Simulation summary

According to PBEsol + non-self-consistent spin-orbit coupling on rescaled r2SCAN geometries, a free-standing (111) slab, 0.81 nm thick, of RhSi (rhodium monosilicide) (P2_13, No. 198) (12-atomic-layer slab, asymmetrically terminated, top ending in Rh and truncated 0.81 Å above the next Si layer, 300 K, J ∥ [10-1]) (remark: not checked against measurements; very sensitive to the Fermi level) has a ballistic conductance per unit width of 2.68 G₀/nm, a conductance per unit cross-section in the ballistic limit of 0.257 ×10¹⁵ S/m², a Sharvin conductance per unit area relative to the bulk value of 2.59 and a (σ/τ)/(σ/τ)_bulk at equal constant τ of 1.27.

According to transition-state theory on rev-vdW-DF2//r2SCAN+rVV10, the reaction HfCl4 → HfCl3* + Cl* at a full inhibitor layer of butanal (bound by butanal → C4H7O* + ½ H2; 5.9 per nm²) on clean molybdenum (110) surface (1.54 nm² supercell, gas pressure 10 Pa) (remark: not checked against measurements; a product has no bond to the surface, and might desorb; from a constrained structure, not a true saddle; includes a rearrangement of the surface; the top may be a constrained point on the way into the layer; with estimated vibrations) has a lg(k_rev/s⁻¹), T = 250 °C of -0.3.

According to r2SCAN with semicore states, a Ga atom (bonded to 5 O at 1.83 to 2.23 Å) in amorphous 2:1:1 indium-gallium-zinc oxide (pristine structure from quench run 3) (remark: such values missed their lab check; a learned potential made the glass) has a ⁷¹Ga NMR quadrupolar coupling parameter C_Q of 14.4 MHz.

According to ωB97M(2)//PBE0-D3(BJ), the gas-phase reaction ZnCl(O2CH) → ZnCl + O2CH (remark: not checked against measurements) has a DH_298 (bond dissociation enthalpy) of 433.9 kJ/mol.

According to ωB97M-V/C-PCM//B3LYP-D4 with no outer waters, the reaction [SiO2(OH)2]²⁻ + C2H6O2 ⇌ [SiO2(C2H5O2)(OH)]²⁻ + H2O in aqueous solution (ligand, in any protonation state: ethylene glycol) (remark: not checked against measurements, and ωB97M-V/SMD's mean absolute error on binding constants is 8.1 log units) has a decadic logarithm of Keq at 25 °C of 3.6.

According to PBEsol, monoclinic (P21/c) ZrO2 with Sc on 6.25% of the cation sites and V on 6.25% of the cation sites (stress-free, one quasi-random Zr28Sc2V2O64 cell) (remark: not checked against measurements) has a computed band gap (counting any defect levels) of 1.9 eV.

According to scalar-relativistic r2SCAN, the Mn + Te system (two neutral atoms in free space) (lowest electronic state found, unrestricted calculation) has a ⟨S²⟩ value at R = 1.3 Å of 8.76, a ⟨S²⟩ value at R = 1.4 Å of 8.77, a ⟨S²⟩ value at R = 1.5 Å of 8.80, a ⟨S²⟩ value at R = 1.6 Å of 8.80, a ⟨S²⟩ value at R = 1.8 Å of 8.82 and a ⟨S²⟩ value at R = 2 Å of 8.84.

At the CCSD(T)//ωB97X-D3(BJ) level, the gas-phase reaction MoOCl4 + CH3OH → MoO(CH3O)Cl3 + HCl (remark: the same calculation in ωB97M-V missed its lab check on activation energies; its basis overbinds saddles with such heavy atoms, so the barrier is probably too low) shows a singlet TS enthalpy relative to isolated reactants (T = 298 K) of 1.6 kJ/mol.

At the rev-vdW-DF2//r2SCAN+rVV10 level, the etch step (*CH2)2(*O)SiF + H(g) → (*CH2)(*O)SiHF + *CH2• (H• breaking the Si-C back bond, from the Si side; CH2 in place of two of the site's O neighbours) on α-cristobalite SiO2(101) with 4.9 single silanols per nm² (1.63 nm² cell) (remark: not checked against measurements) shows a pre-reaction adsorption energy, negative for a bound state of -0.06 eV and an energy of the product relative to the separated reactants of 0.13 eV.

At the r2SCAN+rVV10 level, nitrogen-deficient layered hexagonal Al0.67Sc0.33N (no buckling allowed) with Mg at a cation fraction of 18.8% compensated by vacancies at 6.25% of the nitrogen positions (σ = 0, single SQS configuration, Al23Sc16Mg9N45) shows an effective coordination number of N of 4.5 and an average bond distance of N to its bonded neighbors of 2.027 Å.

According to HSE06 (partly with r2SCAN force constants) + T-matrix and Boltzmann transport, a substitutional F impurity at the O site in monoclinic gallium sesquioxide (+1 charged defects at 1 × 10²⁶ m⁻³, on the 3-coordinated O site linking two Ga-centered octahedra, ignoring scattering by free electrons and holes) (remark: the same calculation in r2SCAN missed its lab check on dopants that give free carriers; the defect's scattering is probably a little low; the longest shear waves are probably too slow) has an avg. phonon-defect scattering rate (ΔIFC only, f = 1 THz) of 0.088 ns⁻¹.

At the transition-state theory with Eckart tunneling on ωB97M-V//ωB97X-D3(BJ) level, the gas-phase reaction TaBr5 + N2H4 → Ta(NH2NH)Br4 + HBr (remark: this method missed its lab check on rates; overstated, as the saddle lies below the reactants) shows a log₁₀ of the rate coefficient in cm³ molecule⁻¹ s⁻¹ at 100 °C in the high-pressure limit of -12.2, a log₁₀ of the rate coefficient in cm³ molecule⁻¹ s⁻¹ at 200 °C in the high-pressure limit of -12.9, a log₁₀ of the rate coefficient in cm³ molecule⁻¹ s⁻¹ at 300 °C in the high-pressure limit of -13.3 and a log₁₀ of the rate coefficient in cm³ molecule⁻¹ s⁻¹ at 400 °C in the high-pressure limit of -13.6.

At the ωB97X-D3(BJ) level, the reactant complex of the gas-phase reaction Al(CH3CH(CH3)O)(CH3)2 + cyclo[NHSiH2NHSiH2] → Al(NHSiH2NHSiH2CH3)(CH3CH(CH3)O)(CH3) (singlet; second reactant: a molecular model of a silazane ring of two Si; surface modeled: silicon nitride) shows a Si-C internuclear distance for the bond formed in going from reactants to products of 3.73 Å and a silicon-carbon bond order from Mayer analysis for the bond that the reaction forms of 0.00.

According to r2SCAN+rVV10, a free-standing HfO2 slab (parent phase: polar orthorhombic Pca21, orientation: (101), cation layers: 8) (spontaneous polarization along c, positive termination gains 2 F⁻ and negative termination has 2 O swapped for F, both per 36 Å²) (remark: not checked against measurements; it may have no barrier to the lower form; only metastable) has a bond length averaged over cation layer 1 counting inward from the face toward which the polarization points of 2.068 Å, a bond length averaged over cation layer 2 counting inward from the face toward which the polarization points of 2.139 Å, a bond length averaged over cation layer 3 counting inward from the face toward which the polarization points of 2.136 Å, a bond length averaged over cation layer 4 counting inward from the face toward which the polarization points of 2.156 Å, a bond length averaged over cation layer 5 counting inward from the face toward which the polarization points of 2.126 Å and a bond length averaged over cation layer 6 counting inward from the face toward which the polarization points of 2.126 Å.

At the r2SCAN level, Ti guest atoms at the symmetric (11-22)[1-100] tilt boundary of hcp Ru (dopant on Ru site, 4.23 dopant atoms/nm²) shows a shortest Ti-Ru contact of 2.59 Å, a q_Bader(Ti solute) of 1.46 e and a grain boundary expansion relative to the clean boundary, measured along the boundary normal of 0.03 Å.

According to r2SCAN, wurtzite GaN with Ca on 25% of the cation sites and Hf on 25% of the cation sites (stress-free, one quasi-random Ga24Ca12Hf12N48 cell, single domain) (remark: the same calculation in r2SCAN+rVV10 missed its lab check) has a piezoelectric charge coefficient (d33) of 22.8 pm/V, a piezoelectric charge coefficient (d31) of -8.9 pm/V, a piezoelectric charge coefficient (d15) of -3.7 pm/V and an effective piezoelectric coefficient d33,f of a clamped film along c of 11.13 pm/V.